DFT results

yttrium-doped ZrO2 in the polar Pca2_1 phase, Y on 6.25% of cation sites with compensating V_O on 1.56% of O sites (stress-free, one quasi-random Zr30Y2O63 cell) was studied in r²SCAN (remark: not checked against measurements), where its VRH bulk modulus equals 201 GPa and its isotropic aggregate shear modulus, (GV + GR)/2 equals 97 GPa. charge-compensated La/Ge co-doped polar orthorhombic HfO2 (Pca2_1) with La on 12.5% and Ge on 6.25% of cation sites and vacancies on 3.12% of O sites (stress-free, one quasi-random Hf26La4Ge2O62 cell) was studied in PBEsol (remark: not checked against measurements; the polar phase is strongly distorted; uncertain, as one strain is very soft), where its VRH bulk modulus equals 169 GPa and its isotropic aggregate shear modulus, (GV + GR)/2 equals 49 GPa.